Simulation summary

Task: estimate the a mean-field microkinetic model on optB88-vdW//rev-vdW-DF2 (worse than guessing on published processes) result for thermal ALD of Mo on Mo(110) from MoF5, then NH3, then H2 (doses: 10 Pa for 2 s then 100 Pa for 10 s then 100 Pa for 10 s, with 5 s purges) (remark: this model missed its lab check; no growth of Mo, with solid MoN favoured; that may be false, as this functional puts deposition too far uphill; a gap in growth may be false, as a full layer can jam in the model).
Answer: net Mo growth per cycle (200 °C) 0.00 atoms/nm²